Calculated properties

Formula	Space group	Case	Theory	Result
AlNa<sub>3</sub>P<sub>2</sub>	Ibam	(010) slab	r²SCAN	valence band maximum below the vacuum level 2.7 eV
TaNb6Sb	Pm-3	(211) surface	GGA-PBEsol	E<sub>surf</sub> 2.5 J m⁻²
In<sub>2</sub>SbSe	P4/mmm	(110) slab	GGA-PBEsol	E<sub>surf</sub> 0.3 J m⁻²
V<sub>2</sub>BaN<sub>4</sub>	P-31m	-	r²SCAN	E<sub>form</sub> -1.2 eV atom⁻¹
SrRu3O9	P21/m	(021) surface	r²SCAN	electron work function 5.8 eV
TiSc<sub>2</sub>O<sub>5</sub>	Cmc2<sub>1</sub>	-	HSE	computed smallest direct gap 5.09 eV; ρ 3.64 g/cm³; decomposition energy ΔE<sub>d</sub> (compound minus competing phases) -6 meV/atom
ScSeF	Cmcm	-	HSE	computed VBM–CBM gap 2.4 eV
PbO<sub>2</sub>	Pnma	interstitial fluorine (F<sub>i</sub>)	r²SCAN	net cell magnetic moment change ΔM for one added F atom 0.00 Bohr magnetons